Calculated properties

r2SCAN molecular dynamics run on bare Si0.5Ge0.5(100)-p(2×2) with asymmetric dimers, recoil ejection of Si from the surface, kick 50° from the outward normal at a random open azimuth to the Si atom, which has 3 Si-Ge bonds to the surface and lies 0.88 Å below the highest atom, 1.22 nm² cell at 0 K, one trajectory after a recoil of 7.029 eV finished: upward displacement of the Si atom at 115.31 fs = 3.53 angstrom, upward displacement of the Si atom at 148.07 fs = 4.01 angstrom